{"formula": "HfCaP", "sg": "P4/nmm", "xc": "r2SCAN+rVV10", "electronic DOS in a window of about ±0.2 eV centered on the Fermi energy [states/eV per atom]": 0.289}
{"formula": "ordered PtS1.5Te0.5", "sg": "P3m1", "case": "+3% isotropic strain within the (0001) plane", "xc": "optB88-vdW", "electronic DOS in a window of about ±0.2 eV centered on the Fermi energy [states/eV per atom]": 0.293, "strain energy [meV atom⁻¹]": 16.50, "avg. in-plane stress (+ = tension) [GPa]": 4.366}